CH3CHOH on the hfac-covered Ir(111) surface (1.9 hfac nm⁻²), 1.61 nm² cell, hfac: hexafluoroacetylacetonate
functional: rev-vdW-DF2
nearest surface Ir distance from adsorbate C: 2.12 Å
nearest surface Ir distance from adsorbate O: 2.19 Å
length of the longest C-H bond within the adsorbed species: 1.10 Å
adsorbate C–C bond length: 1.51 Å
carbon–oxygen bond length in the adsorbate: 1.47 Å
oxygen–hydrogen bond length in the adsorbate: 1.02 Å